First-principles data

We ran HSE06 on r2SCAN+rVV10 geometries on Lu,Ta co-doped antipolar orthorhombic Pbca Hf₀.₅Zr₀.₅O₂ with 3.12% Lu and 3.12% Ta on the cation sites (0 GPa, Hf₁₅Zr₁₅LuTaO₆₄ quasirandom supercell, single configuration) (remark: not checked against measurements) and found that its calculated bandgap energy (counting any defect levels) is 5.4 eV. We ran CCSD(T)//ωB97X-D3(BJ) on the gas-phase dissociative ionization e⁻ + Mo(OH)2 → Mo(OH)⁺ + OH + 2 e⁻ (remark: not checked against measurements) and found that its reaction threshold energy from thermochemistry at 0 K is 11.91 eV. When Na adatom on a free-standing GaSe monolayer containing a single top-layer Se vacancy (in its adsorbed configuration, reached from the upper face) is calculated with r2SCAN+rVV10 (remark: this method missed its lab check), the atom height above the monolayer mid-plane is 3.78 Å. When the thermal ALD cycle RuF₅ / purge / Si₂H₆ / purge for Ru on Ru(0001) (doses: 10 Pa for 2 s then 100 Pa for 10 s, with 5 s purges) is calculated with a mean-field microkinetic model on optB88-vdW//rev-vdW-DF2 (worse than guessing on published processes) (remark: this model missed its lab check; some by-products' volatility is assumed; self-limited growth; the outcome rests on a by-product's vapour pressure, which is very unsure), the net Ru atom uptake per ALD cycle at 200 °C is 10 atoms/nm².